DFT results

Compound; Space group; Functional; Average volume per atom [Å^3/atom]
Ti3Ru2Os2Sb2; R-3m, rhombohedral; r2SCAN meta-GGA; 18.7
BiGeTe3; P-31m; r2SCAN+rVV10; 34.0